First-principles data

According to GGA-PBE, YGa₄AlN₆ (P3m1) has a calculated energy gap of 1.77 eV.

According to GGA-PBEsol, FePd₂Pt (Pmmm) (ε_[010] = +0.8%, uniaxial) has a total magnetic moment per atom of 0.99 μB/atom.

At the GGA-PBE level, TaNb₂ (Fmmm) ((001) biaxial strain, ε = -0.8%) shows a density of states within about 0.2 eV of the Fermi energy of 1.452 states/eV per atom, an average band velocity magnitude at EF of 4.626 10⁵ m/s, an E_strained − E_unstrained of 1.548 meV atom⁻¹ and an average in-plane stress (tensile positive) of -1.675 GPa.

At the GGA-PBEsol level, Pr2MgSnO6 (P4/mmm) (at 5 GPa) shows an a-axis lattice constant of 3.910 Å, a cell length c of 7.866 Å, a density of 7.191 g/cm3, a nearest-neighbor distance averaged over all atoms of 2.076 Å, a minimum first-shell distance around Pr of 2.583 Å and a longest center-to-vertex distance in the Pr coordination polyhedron of 2.977 Å.

At the r²SCAN level, Na3As-type Li₃P ((0001) biaxial strain, ε = +3%) (remark: without LO-TO splitting) shows a maximum zone-center phonon frequency (no LO-TO splitting) of 490 1/cm.

At the DFT-LDA level, NiSi2 (Fm-3m) (-2.4% uniaxial strain along [001]) shows a density of states within about 0.2 eV of the Fermi energy of 0.290 states/eV per atom, an average band velocity magnitude at EF of 6.637 10⁵ m/s, an E_strained − E_unstrained of 1.689 meV atom⁻¹ and an applied uniaxial stress (σ > 0 for tension) of -2.014 GPa.

According to PBE0, La₄LuSc₃O₁₂ (P1̄) (shear strain of +1.5% between the [010] and [100] directions) has a calculated energy gap of 6.62 eV.

According to DFT-LDA, SrAl₂ZrO₆ (P4/mmm) has a V/N of 9.7 Å³ per atom.